Simulation summary

compound  symmetry  theory  cell volume per atom [Å^3/atom]
SbSe2  C2/m, monoclinic  HSE06+D3  25.1